{"compound": "ordered LiTe0.5S1.5", "space_group": "#14", "system": "(001)-oriented surface, d_slab = 7.7 Å", "method": "DFT (PBEsol)", "ionization potential [eV]": 5.59}